Calculated properties

With r²SCAN + Landauer transport, we obtain for Zn at the Σ9 (114)[1-10] symmetric tilt boundary in body-centred cubic Mo (substituting for Mo, 1.19 solute atoms per nm²) (remark: this method missed its lab check on pure metals' clean boundaries; may not be converged) a solute contribution to the specific grain boundary resistance of -0.029 fΩ m², an ASR (area-specific resistance) of 0.861 fΩ m², a ⟨R⟩, average electron reflection probability of 51.4 % and a G/A (Landauer) of 0.5971 ×10¹⁵ S/m².

With LAK + Landauer transport, we obtain for the O interstitial solute at the 77° (9 -5 -4 -3)/(-3 8 -5 -7) asymmetric GB in hcp-Ru (site ranked 98 of 116 from the most stable by a learned potential, 1.09 solute atoms per nm²) (remark: the same calculation in r2SCAN missed its lab check on pure metals' clean boundaries; may depend on the cell's size) a solute contribution to the specific grain boundary resistance of 0.117 fΩ m², an ASR (area-specific resistance) of 0.829 fΩ m², a ⟨R⟩ for electrons impinging from the (9 -5 -4 -3) grain of 55.2 %, a ⟨R⟩ for electrons impinging from the (-3 8 -5 -7) grain of 58.6 % and a G/A (Landauer) of 0.6866 ×10¹⁵ S/m².

Calculations on Ti at the fcc Cu Σ13(320)[001] STGB (substituting for Cu, 1.45 solute atoms per nm²) with r²SCAN + Landauer transport (remark: this method missed its lab check on pure metals' clean boundaries; may not be converged) yield a solute contribution to the specific grain boundary resistance of 0.227 fΩ m², an ASR (area-specific resistance) of 0.344 fΩ m², a ⟨R⟩, average electron reflection probability of 28.6 % and a G/A (Landauer) of 0.8324 ×10¹⁵ S/m².